Calculated properties

Ca2YTaO6 (P2_1/c)
functional: DFT-HSE06
theoretical Eg: 5.72 eV

NaCeO2 (I4_1/amd)
functional: DFT-r2SCAN
average volume per atom: 15.7 A^3/atom

UZrC2 (R-3m)
functional: DFT-r2SCAN
ρ_calc: 10.39 g/cm3
atomisation energy per atom: 7.22 eV/atom

Cr5V3O16 (P1)
functional: r2SCAN+U
ρ_calc: 4.74 g/cm3
energy above the lowest-energy combination of other phases: 33 meV per atom
density of states at the Fermi energy: 0.09 per eV per atom